1. SrPtBr₆ in R3̄, No. 148: DFT (PBEsol) elastic constant C33 42.24 GPa, elastic constant C44 11.55 GPa, Poisson's ratio (Hill average) 0.343, longitudinal speed of sound in a polycrystal 2.640 km/s, transverse speed of sound in a polycrystal 1.290 km/s, elastic Debye temperature 139.4 K
2. Ru2CuAl3 in P4/mmm: DFT (PBEsol) elastic constant C33 318.2 GPa, elastic constant C44 106.9 GPa, Poisson's ratio (Hill average) 0.255, longitudinal speed of sound in a polycrystal 6.675 km/s, transverse speed of sound in a polycrystal 3.828 km/s, elastic Debye temperature 536.6 K
3. Ta₂W₃ in I4/mmm, No. 139: DFT (PBEsol) elastic constant C33 445.1 GPa, elastic constant C44 104.4 GPa, Poisson's ratio (Hill average) 0.319, longitudinal speed of sound in a polycrystal 4.802 km/s, transverse speed of sound in a polycrystal 2.475 km/s, elastic Debye temperature 325.2 K [experimental value: Ta0.40W0.60 (alloy, A2 (bcc), Im-3m): Debye temperature 317 K (calorimetric, low-temperature limit)]
4. MgGa₂ in I4/mmm, No. 139: DFT (PBEsol) elastic constant C33 96.66 GPa, elastic constant C44 9.99 GPa, Poisson's ratio (Hill average) 0.405
5. ZnAl₄As₄S in R3m, No. 160: HSE06 hybrid DFT elastic constant C33 147.7 GPa, elastic constant C44 37.03 GPa, Poisson's ratio (Hill average) 0.261, longitudinal speed of sound in a polycrystal 5.896 km/s, transverse speed of sound in a polycrystal 3.353 km/s, elastic Debye temperature 393.5 K
6. ZnZrPd₂ in P6₃/mmc, No. 194, constrained to the MgZrPd₂ lattice: DFT (PBEsol) elastic constant C33 224.7 GPa, elastic constant C44 28.21 GPa, Poisson's ratio (Hill average) 0.353, longitudinal speed of sound in a polycrystal 4.451 km/s, transverse speed of sound in a polycrystal 2.123 km/s, elastic Debye temperature 273.7 K
7. LaRuPtSi₂ in P4/nmm, No. 129: r2SCAN meta-GGA elastic constant C33 204.1 GPa, elastic constant C44 65.23 GPa, Poisson's ratio (Hill average) 0.305, longitudinal speed of sound in a polycrystal 5.139 km/s, transverse speed of sound in a polycrystal 2.723 km/s, elastic Debye temperature 346.4 K
8. BaYFe₄P₄ in P4/mmm, No. 123, under 3 GPa: r2SCAN meta-GGA elastic constant C33 157.3 GPa, elastic constant C44 84.51 GPa, Poisson's ratio (Hill average) 0.220, longitudinal speed of sound in a polycrystal 6.408 km/s, transverse speed of sound in a polycrystal 3.840 km/s, elastic Debye temperature 508.2 K
9. SrZnBiH in P3m1, No. 156: DFT (PBEsol) elastic constant C33 55.51 GPa, elastic constant C44 30.36 GPa, Poisson's ratio (Hill average) 0.223, longitudinal speed of sound in a polycrystal 3.447 km/s, transverse speed of sound in a polycrystal 2.057 km/s, elastic Debye temperature 242.8 K
10. Au6NiBi in P4/mmm: r2SCAN meta-GGA elastic constant C33 129.1 GPa, elastic constant C44 4.72 GPa, Poisson's ratio (Hill average) 0.476, longitudinal speed of sound in a polycrystal 2.843 km/s, transverse speed of sound in a polycrystal 0.608 km/s, elastic Debye temperature 78.66 K
11. LiLa₂AuO₂S₂ in P4̄m2, No. 115: PBEsol+D3 elastic constant C33 99.17 GPa, elastic constant C44 25.25 GPa, Poisson's ratio (Hill average) 0.314, longitudinal speed of sound in a polycrystal 4.321 km/s, transverse speed of sound in a polycrystal 2.251 km/s, elastic Debye temperature 290.7 K
12. YNb2Al4 in I4/mmm: HSE06 hybrid DFT elastic constant C33 246.7 GPa, elastic constant C44 85.07 GPa, Poisson's ratio (Hill average) 0.211, longitudinal speed of sound in a polycrystal 6.970 km/s, transverse speed of sound in a polycrystal 4.217 km/s, elastic Debye temperature 525.2 K